Simulation summary

Compound & Space group & Case & Method & Remark & Result \\
\hline
a-In-Ga-O (cation ratio In:Ga = 3:1) & - & O atom (of a hydroxyl; neighbours In at 2.24 Å (which has 6 O), In at 2.40 Å (6 O), In at 2.47 Å (6 O); H at 0.977 Å; 0.98 Å from the defect) at interstitial H (charge +1; as a hydroxyl; nearest metals In at 2.4 Å, In at 2.6 Å, In at 2.6 Å, In at 2.8 Å and In at 2.9 Å) & r²SCAN ΔSCF & a learned potential made the glass; without the cell's charged background, about 0.2 eV higher per unit of positive charge & ΔEB(O 1s) with respect to the pristine-film O average 1.31 eV \\
Cl-for-O substitution in amorphous Ga-Zn oxide with 2 Ga to every 1 Zn & - & taking the place of an O originally bonded to Ga 1.94 Å, Zn 1.97 Å, Zn 1.98 Å, Ga 2.13 Å, μe at the conduction band minimum, reservoirs ½Cl₂ and ½O₂ & HSE06 (relaxed in HSE06) & a learned potential made the glass; not checked against measurements; one site in one model & defect formation energy E^f[X^q] for q = +1 2.27 eV \\
Rh & #225 & Sn solute atom at the (111) surface, Sn substituting for a surface-layer Rh atom at the foot of the close-packed B-type step (triangular microfacet) on unreconstructed vicinal (332), terrace width 12.3 Å, one Sn per 8.0 Å of step & DFT-PBEsol & converged only to about 0.04 eV & work function change relative to the clean surface 0.04 eV \\
hexagonal GeO₂ & - & magnesium-on-germanium substitution, lowest-energy configuration for each charge state & DFT-HSE06 & not checked against measurements & relaxation volume in charge state -2 with the Fermi level at the valence band maximum 10.0 Å^3; relaxation volume ΔV_rel of the -2 charge state, Fermi energy at the conduction band edge -7.9 Å^3; formation energy shift per percent of tensile biaxial (001) strain, q = -2, at EF = EV -52 meV/%; strain sensitivity of the defect formation energy under [100] uniaxial tensile stress, signed minimum over orientations (q = -2, Fermi level at VBM) -29 meV/%; max. dE_f/dε over orientations (uniaxial stress ∥ [100], tensile ε > 0, q = -2, EF = E_VBM) 0 meV/% \\
gas-phase dissociative ionization e⁻ + Y(NMe2)3 → Y(NMe2)2 + NMe2⁺ (rearranged) + 2 e⁻ & - & - & PBE0-D3(BJ)//ωB97X-D3(BJ) & not checked against measurements & thermodynamic threshold energy at 0 K 9.23 eV \\
transfer of one hydrogen atom from CH₃OH* to the surface, leaving CH₃O*, on Ru(101̄5) initially covered with 1.8 EtCp groups/nm² & - & lateral cell area: 1.69 nm² & r²SCAN+rVV10//rev-vdW-DF2 & not checked against measurements & surface reaction energy ΔE, each adsorbate in its own cell -1.17 eV \\
Si-I & - & defect pair of bismuth at a substitutional site and carbon at a substitutional site, charge 0, spin 1/2, about C3v symmetry, nucleus: Si with 4 Si at 2.35 to 2.36 Å, 9.35 Å from the atom with the most spin, mean of 3 alike & PBEsol on HSE06 geometries & rough, as it's sensitive to the k-mesh; the isotropic part lacks core polarization & A_iso(²⁹Si) -12.5 MHz; ²⁹Si anisotropic hyperfine parameter b (with A∥ = a + 2b) -0.11 MHz \\
Cl/Ge(111) & - & reaction PH3(g) + Cl* → PH2* + HCl(g) (exchange with a surface group; the two bonds swap partners) at a surface Ge atom, lateral cell area of 1.25 nm² & HSE06-D3(BJ)//r²SCAN+rVV10 & not checked against measurements; a higher saddle may lie on the way; the saddle covers only a later part of the step; the saddle covers only part of the step & activation energy of the reverse reaction starting from the adsorbed products 1.35 eV \\
aqueous-phase deprotonation reaction [Pt(C₂H₃N₃)(H₂O)₃]²⁺ → [Pt(C₂H₃N₃)(OH)(H₂O)₂]⁺ + H⁺ & - & ligand, in any protonation state: 1,2,4-triazole & ωB97M-V/SMD//B3LYP-D4 with 12 explicit outer waters & this method missed its lab check; the method's mean absolute error on like measurements is 1.6 log units & −log Ka at 25 °C 2.6; standard Gibbs free energy of reaction at 25 °C 14.9 kJ mol⁻¹ \\
hafnium zirconium oxide (HfZrO₄) & #7 & defect pair of an aluminum-on-hafnium substitution and a tungsten-on-hafnium substitution, ordered phase of the alloy, minimum-energy defect configuration at each q & DFT-HSE06 & the supercell may bias an open shell's anisotropy; not checked against measurements & strain derivative of the formation energy in charge state 0 under tensile biaxial strain in the (001) plane 105 meV/%; formation energy change per unit tensile strain under [100] uniaxial stress, defect charge 0 -5 meV/% \\
a-In-Ga-O (cation ratio In:Ga = 2:1) & - & Ga atom (with a share of the trapped electrons; neighbours O at 1.93, 1.93, 2.01 and 2.05 Å; nearest metal In at 2.86 Å; 1.86 Å from the defect) at an O vacancy (charge 0; the missing O was bonded to 1 In and 2 Ga; nearest metals In at 1.5 Å, Ga at 1.9 Å, In at 3.2 Å, Ga at 3.2 Å and Ga at 3.4 Å) & LAK on r²SCAN geometries & such values missed their lab check; a learned potential made the glass; includes a lasting rearrangement of the glass & gallium-71 quadrupolar coupling C_Q -11.3 MHz; asymmetry parameter of the nuclear quadrupole interaction 0.56 \\
transition state in the aqueous oxidation of the Ge-Ge bond of GeH2(GeH3)-GeH3 (a cluster model of germanium) by H2O2 & - & 2 further explicit waters, etchant at 1 mol/L, one-step oxidation; at this point: 2 Ge-O bonds form, Ge-Ge breaks and O-O breaks & ωB97M-V/SMD//B3LYP-D4 & - & WBI of the Ge–Ge bond to the leaving group 0.80; net atomic charge of the germanium centre from intrinsic atomic orbitals 0.23 e; q_IAO(leaving Ge) 0.34 e; Wiberg index for the partially formed Ge-O bond 0.22 \\
2H-CdSe (P6₃mc) with Br substituting for 1.39% of the Se, 2.4×10²⁰ cm⁻³ & - & neutral dopant repeated periodically, cell clamped at the dopant-free r2SCAN+rVV10 lattice, SO coupling ignored & DFT-r2SCAN & not checked against measurements & Fermi level position above the CBM (pristine host, same electron density, compensating jellium) 0.815 eV \\
IrAl intermetallic & #221 & vacancy-mediated migration of platinum, on the Ir sublattice, in a pair with one Ir vacancy & optB86b-vdW on r²SCAN geometries & not checked against measurements & solute–vacancy binding enthalpy at 0 K (positive when the pair is bound) 0.14 eV \\
borosilicate glass with an atomic ratio B:Si = 4:15 (modeled as Si₃₀B₈O₇₂) & - & reaction B-O + HCl → B-Cl + H-O of one molecule with one B-O bond, at one 1.36 Å bond of the attacked BO3 unit, selected for low transition-state energy, the leaving O bridging 1 B and 1 Si at an angle of 138° & rev-vdW-DF2 on r²SCAN+rVV10 geometries & the same calculation in r2SCAN+rVV10 missed its lab check on reaction energies; the glass is a bond-switching model; the attacked bond doesn't fully break & energy of the product minus that of the free molecule plus the empty glass 0.01 eV \\
N vacancy near the interface of SiO₂ on the polar faces of Al₀.₂₅Ga₀.₇₅N & - & 5.9 Å into the Al0.25Ga0.75N from interface 2, the N face, (000-1), of Al0.25Ga0.75N against SiO2, total charge +1, reaction: the N vacancy + H2 → 2 H on its cations & DFT-r2SCAN & one path at one site in one model; the H2 is bound to the site; the start was held apart, and is no minimum; a doubtful saddle; no saddle lies above both ends; not checked against measurements & ΔE‡ (forward) 0.00 eV \\
isolated slab of 2 cation layers cleaved from bulk rutile SnO₂ (P42/mnm) along the (100) plane & - & clean surface & r²SCAN+rVV10 & not checked against measurements; it may have no barrier to the lower form; only metastable & ΔE above the lowest-energy configuration found for the same film 62 meV per cation \\
Al₂SiO₅-on-GaN heterostructure with (0001) substrate orientation & - & Ga dangling bond (backed by three N) with added OH (charge 0; 0.2 Å into the amorphous Al2SiO5 from the interface at the Ga face (0001) of GaN; nearest its centre are O at 0.6 Å, H at 1.0 Å and Ga at 1.4 Å) in a stack & PBEsol on HSE06 geometries & atoms' shifts narrowly missed their lab check; one small model of the interface & defect-induced initial-state O 1s binding-energy shift for one atom 3.2 Å from the defect center (higher-valued of 2 site types at that distance) -0.04 eV; defect-induced Ga 2p BE shift in the initial-state approximation (one atom, 3.3 Å from the defect center) 0.06 eV; defect-induced Al 2p BE shift in the initial-state approximation (one atom, 3.4 Å from the defect center) 0.12 eV; defect-induced Si 2p BE shift in the initial-state approximation (one atom, 3.5 Å from the defect center) 0.05 eV; defect-induced Al 2p BE shift in the initial-state approximation (one atom, 4.2 Å from the defect center) 0.08 eV; defect-induced Ga 2p BE shift in the initial-state approximation (one atom, 4.3 Å from the defect center) 0.14 eV \\
a-Ga-Zn-O (cation ratio Ga:Zn = 1:2) & - & Zn atom (neighbours O at 1.85, 1.90, 2.03 and 2.31 Å; nearest metal Zn at 2.82 Å; 2.3 Å from the defect) at an O vacancy (charge +2; the missing O was bonded to 1 Ga and 2 Zn; nearest metals Zn at 2.3 Å, Zn at 2.6 Å, Ga at 2.9 Å, Zn at 3.1 Å and Zn at 3.1 Å) & LAK on r²SCAN geometries & such values missed their lab check; a learned potential made the glass; the sign means little, as η is near 1 & ⁶⁷Zn NQCC (C_Q) 39.4 MHz; asymmetry parameter of the nuclear quadrupole interaction 0.96 \\
(001) SnF₄ surface & - & reaction Sn(C2H5)2* + 2 F* → Sn vacancy + SnF2(C2H5)2(g) at a top Sn atom (originally bonded to 6 F), A = 1.65 nm² per surface cell & RPBE//r²SCAN+rVV10 & not checked against measurements; a state may be metastable & E_des of the etch product 0.01 eV \\
Pca2₁ ZrO₂ with 6.25% Sr on cation sites, compensated by vacancies on 3.12% of O sites & - & (001)-oriented film at -2% biaxial strain, single Zr₃₀Sr₂O₆₂ special quasirandom structure, lowest unconstrained polarization-switching path found for 32 formula units & r²SCAN+rVV10 & not checked against measurements; the path passes a structure below both polar states & energy barrier for polarization reversal 10.2 meV per formula unit \\
a-Ga₂O₃ & - & O atom (bonded to 3 Ga; 2.64 Å from the defect) at an O vacancy holding one H (charge +1; as H on metal; the missing O was bonded to 3 Ga; nearest metals Ga at 1.9 Å, Ga at 2.0 Å, Ga at 2.4 Å, Ga at 2.8 Å and Ga at 3.6 Å) & LAK on r²SCAN geometries & such values missed their lab check; a learned potential made the glass & ¹⁷O C_Q 5.41 MHz \\
amorphous oxide with a metal composition of In:Ga:Zn = 2:1:2 & - & In atom (bonded to 6 O; 3.73 Å from the defect) at an O vacancy holding one H (charge -1; as H on metal; the missing O was bonded to 1 In, 1 Ga and 1 Zn; nearest metals Ga at 1.5 Å, Zn at 1.9 Å, In at 2.0 Å, Zn at 3.4 Å and Zn at 3.7 Å) & DFT-r2SCAN & such values missed their lab check, which had only other elements; a learned potential made the glass; it may ionize in a larger cell; metals trap two of the electrons, and in HSE06 such forms are almost never as stable as charge +1 & ¹¹⁵In quadrupolar coupling constant C_Q 180 MHz; asymmetry parameter of the nuclear quadrupole interaction 0.73 \\
pristine tantalum (110) substrate & - & O atom (in C5H12AlO; bonded to C and Al, and to 2 Ta of the surface) of reacted AlMe2(OiPr) (split into C5H12AlO (on Ta) and H (on Ta)), surface concentration Γ = 0.81 nm⁻² & RPBE ΔSCF on r²SCAN+rVV10 geometries & not checked against measurements; other products may be lower & core-level O 1s binding-energy shift (relative to O bonded to C and Al in gaseous AlMe2(OiPr), after adding the adsorbate-free surface's work function) 0.14 eV \\
monoclinic HfO2 & P21/c & Sc on Hf's site next to interstitial Cu, charge +1, spin 1/2, about C1 symmetry, nucleus: Cu with 4 O at 1.90 to 1.93 Å, 1 Sc at 2.51 Å and 1 Hf at 2.59 Å, part of the defect and with the most spin & DFT-HSE06 & transition-metal guests' couplings missed their lab check; much of the isotropic part may be the PAW potential's error; the orbital term is left out, and may be large & ⁶³Cu isotropic hyperfine constant -368 MHz \\
low quartz (O₂Si) & - & defect pair of a carbon-on-silicon substitution and a germanium-on-silicon substitution, μ_tot(q = +1) = 1 μB, μ_tot(q = 0) = 0 μB & DD-r²SCAN + one-dimensional multiphonon theory with HSE06 coupling & one vibration describes it poorly; the carrier changes its orbital on the way; from an extrapolated curve; near or past the s-wave limit, so it only shows fast capture; such values missed their lab check badly, and real capture can be far faster & direct multiphonon hole capture cross-section at room temperature, charge state 0 1.5e-14 cm² \\
amorphous oxide with a metal composition of In:Ga:Zn = 1:3:6 & - & O atom (bonded to 1 Ga and 3 Zn; 2.80 Å from the defect) at an O vacancy holding one H (charge +1; as H on metal; the missing O was bonded to 1 Ga and 3 Zn; nearest metals Zn at 1.6 Å, Ga at 2.3 Å, Zn at 2.5 Å, Ga at 3.0 Å and Zn at 3.2 Å) & DFT-r2SCAN & such values missed their lab check; a learned potential made the glass & ¹⁷O C_Q 1.83 MHz; asymmetry parameter of the nuclear quadrupole interaction 0.56 \\
amorphous oxide with a metal composition of In:Ga:Zn = 10:1:1 & - & In atom (bonded to 6 O at 2.09 to 2.35 Å), undefected host, quenched structure no. 6 & DFT-r2SCAN & such values missed their lab check, which had only other elements; a learned potential made the glass & ¹¹⁵In quadrupolar coupling constant C_Q -178 MHz; asymmetry parameter of the nuclear quadrupole interaction 0.47 \\
N-doped Pca2₁ Hf₀.₅Zr₀.₅O₂ with N substituting on 3.12% of the anion sublattice and compensating O vacancies on 1.56% of O sites & - & biaxially strained (-2%) (111) film, single Hf₁₆Zr₁₆O₆₁N₂ SQS, coherent polarization reversal through the tetragonal structure & DFT-r2SCAN & not checked against measurements; the tetragonal structure is distorted & energy barrier for polarization reversal 44.3 meV per formula unit; energy offset of the reversed-polarization state from the starting state, without dopant migration 25.7 meV per formula unit; half of the polarisation reversal 2P_s along the c-axis 50.5 μC cm⁻² \\
Si vacancy (V_Si) near the SiO₂/4H-SiC(11̄00) interface & - & site coordinated to 4 C in the 4H-SiC layer, at a distance of 2.1 Å from interface 2 & HISS & one site in one model; the defect moves or rebonds away from this site; includes a wider rearrangement of the stack; the same calculation in HSE06 missed its lab check & Hubbard U of the defect level, U_eff, with q = +1 as the middle charge state 1.60 eV; Hubbard U of the defect level, U_eff, with q = 0 as the middle charge state 0.43 eV; Hubbard U of the defect level, U_eff, with q = -1 as the middle charge state -0.29 eV \\
SiCl₃N(CH₃)₂* dissociating to N(CH₃)₂* + SiCl₃* on Mo/Si-terminated tetragonal MoSi₂ (110) & - & - & harmonic transition-state theory on RPBE//rev-vdW-DF2 & only an estimate, as no saddle converged & log₁₀(k_−1/s⁻¹), reverse step, per site with θ = 1 for each reacting adsorbate, T = 300 °C 2.7; log10 of the reactive sticking coefficient at 300 °C -12.7 \\
niobium nitride (Nb₄N₃) & #139 & vacancy-mediated migration of lanthanum, on the Nb sublattice, in a pair with one Nb vacancy & optB86b-vdW on r²SCAN geometries & not checked against measurements & solute–vacancy binding enthalpy at 0 K (positive when the pair is bound) 0.15 eV \\